Within PBEsol, the (10-10) surface of Ti5Ta (P-62m) (4.3 Å film) is found to have a mean NN distance of 2.707 angstrom, a z_max − z_min of the slab's atomic positions of 2.769 angstrom and a smallest interatomic separation of 2.701 angstrom.